Calculated properties

compound & system & functional & remark & log10 of the forward rate constant in s⁻¹ at 200 °C & log10 of the forward rate constant in s⁻¹ at 300 °C & log10 of the forward rate constant in s⁻¹ at 400 °C & log10 of the reverse rate coefficient in s⁻¹ per surface site at 300 °C, for unit coverages of the reacting species \\
\hline
the reaction CH3OH* → CH2OH* + H* on Ru(0001) precovered with 2.9 CH2CHCH2 per nm² & 1.02 nm² cell & harmonic transition-state theory on optB88-vdW//rev-vdW-DF2 & the same calculation in rev-vdW-DF2 missed its lab check on clean surfaces' barriers & 2.1 & 3.7 & 4.7 & 4.6 \\